Within DFT (PBE), full-Heusler MnCo2Sb is found to have a magnetic moment of 1.50 Bohr magnetons per atom.